First-principles data

With r2SCAN, we obtain for C6H16I2N2Pd (C2/c, no. 15) (pressure: 4 GPa) a CBM effective mass of 1.02 m0.
Calculations on NbTeSe (P-3m1, no. 164) with HSE06+D3(BJ) yield a density of electronic states g(E) within roughly 0.4 eV on either side of the Fermi level of 0.484 states/eV per atom.
Calculations on ZrTiPt2Si2 (P-4m2, no. 115) with N12 yield an E_form of -0.93 eV per atom.
With r2SCAN, we obtain for In2Al3As4Bi (I-4m2, no. 119) a reciprocal of the direction-averaged inverse hole effective mass of 0.130 m0.
Calculations on TaCo2Ga (P4/mmm, no. 123) with SCAN yield a magnetic moment of 0.51 μB per atom.
With LDA, we obtain for ZrNbC2 (P4/mmm, no. 123) a density of electronic states g(E) within roughly 0.2 eV on either side of the Fermi level of 0.309 states/eV per atom and an average band velocity magnitude at E_F of 6.786 10⁵ m/s.
With r2SCAN, we obtain for Ca4NiO6 (R-3c, no. 167) a compression modulus of 125 GPa.
Calculations on Cs2FeBrF6 (I4/mmm, no. 139) (spin polarization neglected) with r2SCAN (remark: doubtful: the cells may differ in a second way, such as a distortion that only some of them made, so their differences needn't come from the stated change) yield an average volume per atom of 19.0 Å^3/atom.
With LDA, we obtain for anti-CdCl2-type cesium oxide (remark: without LO-TO splitting) a highest Γ-point phonon frequency of 325 cm-1.
With r2SCAN, we obtain for Mg3NbAu4 (P4/mmm, no. 123) (+2% biaxial strain in (001), no Poisson relaxation) an average distance from each atom to its closest neighbor of 2.869 Å, a minimum first-shell distance around Au of 2.856 Å and a d_max from Au to its first coordination shell of 3.171 Å.
With WC, we obtain for orthorhombic potassium niobate (remark: doubtful: a reported test of magnetic order or of stability may not show what is said of it) a computed bandgap of 2.20 eV.
Calculations on FeRh4AuGa2 (P4/mmm, no. 123) (biaxially strained by -3% in the (001) plane) with PBEsol yield a density of electronic states g(E) within roughly 0.2 eV on either side of the Fermi level of 0.691 states/eV per atom, a spin polarisation of the electronic states near the Fermi level of 15.77 %, a highest spin moment of any atom of 2.959 μ_B, a spin-orbit-induced magnetic anisotropy energy (positive for an easy axis) of 0.143 meV per atom, a magnetocrystalline anisotropy constant K (K > 0 for an easy axis) of 1.679 MJ/m³ and an orbital contribution to the magnetic moment of the most magnetic element of 0.070 μ_B.
With PBEsol, we obtain for Co2AuSn (P4/mmm, no. 123) (remark: without LO-TO splitting) a highest Γ-point phonon frequency of 239 cm-1.
With r2SCAN, we obtain for Ta5C3Sb2 (R-3m, no. 166) a density of electronic states g(E) within roughly 0.2 eV on either side of the Fermi level of 0.502 states/eV per atom.
With rev-vdW-DF2, we obtain for Sn2HfF8 (C2/m, no. 12) (biaxially strained by -0.75% in the (001) plane) an average volume per atom of 17.0 Å^3/atom.
With LDA, we obtain for CaMg5ZnCu (C2/c, no. 15) a density of electronic states g(E) within roughly 0.4 eV on either side of the Fermi level of 0.468 states/eV per atom.